Formula	Symmetry	Theory	Result
CuGaSeS	Cc	DFT-r2SCAN	G 36 GPa; modulus of elasticity in tension 93 GPa
Ba$_{3}$Ti$_{2}$O$_{7}$	I4/mmm	r2SCAN+rVV10	total magnetic moment per atom 0.00 μB/atom